| Crystal | Symmetry | Method | Remark | E_f [eV/atom] | experiment |
|---|---|---|---|---|---|
| DyLuO4 | Cm | r2SCAN | - | -3.22 | - |
| HgMgS2 | P-4m2 | r2SCAN | - | -0.92 | - |
| Pt2AuZn3 | P4/mmm | AM05 | - | -0.45 | - |
| Ni2TaSi2 | I4/mmm | HSE06 | - | -0.58 | - |
| Al2BP2As | P3m1 | PBEsol | - | -0.27 | - |
| SbAsP2 | Cm | r²SCAN+D3(BJ) | - | 0.12 | - |
| Cu2CdSnSe2Te2 | Fmm2 | LDA | - | -0.13 | - |
| HfGeSi2O8 | Immm | WC | - | -2.57 | - |
| YLuZr | P3m1 | SevenNet-l3i5 (machine-learned potential) | - | 0.07 | - |
| NbTi2Mo | Fm-3m | RPA@r²SCAN | - | 0.08 | - |
| Ta4CSb2P | P-3m1 | HSE06 | - | -0.36 | - |
| GaInLi2Se4 | I-4 | HSE06 | - | -1.03 | - |
| Ga2AlPt9 | P-3m1 | AM05 | - | -0.54 | - |
| GaSc3N | P6_3/mmc | SOGGA | - | -1.13 | - |
| Ga2AsBi | I-42d | PET-OMAD-S (machine-learned potential) | - | -0.10 | - |
| SrAgPO4 | Cmcm | SOGGA11 | doubtful: it includes the strain energy of another functional's geometry | -1.86 | - |
| SnAl3Ba2 | Pmm2 | vdW-DF-C09 | doubtful: it includes the strain energy of another functional's geometry | -0.45 | - |
| Ni2HfAs2 | P-3m1 | LDA | - | -0.64 | - |
| MgPdTe | F-43m | PET-OMat-S (machine-learned potential) | - | -0.69 | - |
| In2Ti4CO | P-3m1 | WC | - | -1.10 | - |
| W2TiAl | P42/mmc | HSE06 | doubtful: it includes the strain energy of another functional's geometry | -0.10 | - |
| TaMg4O5 | I4/m | rSCAN | doubtful: it includes the strain energy of another functional's geometry | -2.42 | - |
| K3TeH | Pm-3m | PBEsol | - | -0.70 | - |
| indium monotelluride | Fmm2 | LDA | doubtful: it includes the strain energy of another functional's geometry | -0.27 | InTe (I4/mcm): formation enthalpy = -17.2 kcal/mol, or -0.373 eV/atom (298 K) |
| TiTaN2 | Pmma | HSE06 | doubtful: it includes the strain energy of another functional's geometry | -1.23 | - |
| SrAuSi | P-6m2 | RPA@r²SCAN | - | -0.58 | - |
| SnTeH2 | R-3m | TM | doubtful: it includes the strain energy of another functional's geometry | 0.33 | - |
| Tl4GeSb2Te | I-42m | PET-MAD-S 1.6 (machine-learned potential) | - | 0.06 | - |
| Rh2MoW3 | Fmm2 | LDA | doubtful: it includes the strain energy of another functional's geometry | 0.16 | - |
| GaSc2N3 | Pmmm | r2SCAN | - | -1.48 | - |
| NbHf2N3 | Immm | RPA@r²SCAN | - | -1.57 | - |
| ScY2Mg3 | P4/mmm | rMS-RPBEl | - | -0.09 | - |